Calculated properties

We ran r2SCAN+rVV10 on the (312) surface of Th2Ge (I4/mcm) and found that its work function Φ is 3.32 eV. We ran r2SCAN meta-GGA on an Er3CuAu2Al3(10-10) slab (P-62m) and found that its work function Φ is 3.35 eV.